DFT results

Within HSE06 hybrid DFT, free-standing 1T-SnSe2 monolayer with Cd at the Sn site (remark: such sites, shapes and spins missed their lab check) is found to have a total magnetic moment (spin only) in charge state -2 of 0.0 μ_B, a shortest Cd–Se bond length, charge state -2 of 2.82 Å and a Bader partial charge on the Cd atom, cell charge -2 of 0.88 e.

an O vacancy with 2 Al in place of 2 Hf beside it near the interface of monoclinic HfO2(001) on amorphous SiO2 (0.7 Å into the monoclinic HfO2 from interface 1) was studied in HSE06 hybrid DFT (remark: one site in one model), where its total spin magnetization in charge state -2 equals 0.00 μ_B.